First-principles data

| formula | system | functional | remark | log10 of the desorption rate constant of the gaseous product in s⁻¹ at 250 °C | log10 of the reaction probability per impingement at T = 250 °C |
|---|---|---|---|---|---|
| a-HfO2 slab with 6.7 surface OH per nm² | reaction O-H* + HfCl4 → O-HfCl3* + HCl at a full inhibitor layer of methanethiol (bound by MeSH + OH* → CH3S* + H2O; 3.3 per nm²), 1.19 nm² cell, gas at 10 Pa | transition-state theory on r²SCAN+rVV10 | not checked against measurements; one patch of a glass that a learned potential made; with estimated vibrations | 10.6 | 0.0 |